Calculated properties

## monoclinic Au₈Mg₃ (#12)
r2SCAN results
average distance from the Mg site to its 12 nearest neighbors: 2.905 Å

## monoclinic Pd₅Mg (#12)
r2SCAN results
average distance from the Mg site to its 12 nearest neighbors: 2.774 Å